Calculated properties

* Pt2Ni3 in No. 12, (100) face, film 3.7 angstroms in thickness: DFT (PBE) surface energy per unit area 2.0 J/m²
* MnZn4Se5 in R3m: PBE0 theoretical largest gap near EF 2.224 eV, theoretical ε(lowest unoccupied) − ε(highest occupied) 2.224 eV, highest spin magnetic moment among all atomic sites 4.411 μ_B
* Ga4AlP5 in No. 119: PET-MAD-S 1.6 (machine-learned potential) lowest q = 0 optical phonon frequency ν_opt (minus sign if imaginary) 77.42 cm-1
* InAlAs2 in Ima2, neutral Al-on-In antisite (site 1 of 2), 32-atom cell, from the pure elements: r2SCAN+rVV10 (remark: doubtful: it includes the strain energy of another functional's geometry) formation enthalpy -0.3 eV
* ScGaO3 in C2/m: DFT (PBE) electron effective mass 0.43 m₀
* ZnPb in No. 221, (110) face, film 15.5 angstroms in thickness: RPBE workfunction 3.8 eV
* Hf3MoW2C3N3 in No. 157: r2SCAN meta-GGA N(E) within ~0.4 eV of EF 0.359 states/eV per atom
* cesium hexabromoselenate in No. 225, (111) face, film 12.3 angstroms in thickness: HSE06@PBE ionization potential (IP) 6.8 eV
* Hf3ZrN4 in Pm-3m: PET-OMat-S (machine-learned potential) formation enthalpy -1.8 eV atom⁻¹
* CdHg5Se3S3 in No. 6: SevenNet-0+D3(BJ) (machine-learned potential) K0 51 GPa
* rock-salt lead selenide in No. 225, (110) face, film 13.1 angstroms in thickness: DFT (PBE) EA 3.7 eV [experiment: PbSe (Fm-3m): electron affinity = 4.2 eV]
* InGa5P3As3 in No. 6: MS2 theoretical largest gap near EF 1.114 eV, theoretical ε(lowest unoccupied) − ε(highest occupied) 1.114 eV
* diamond cubic Si in Fd-3m: rSCAN theoretical direct gap Eg,dir 2.730 eV [experiment: smallest direct gap = 3.4 eV (300 K)]
* BiSb3S3Te3 in No. 1: r2SCAN+D4 theoretical largest gap near EF 0.462 eV, theoretical ε(lowest unoccupied) − ε(highest occupied) 0.462 eV
* GeSiO4 in No. 14, chromium on the germanium site (Cr_Ge), site fraction 1/8: DFT (PBE) cell parameter a 5.167 Å, cell length b 4.365 Å, c 5.166 Å, avg. dopant–NN distance (6 neighbors) 1.908 Å, relative change in volume per atom -0.063 %
* AlInO3 in R3c, neutral Al vacancy, 40-atom cell: DFT-LDA net spin magnetic moment per cell 2.992 μ_B, highest spin magnetic moment among all atomic sites 0.283 μ_B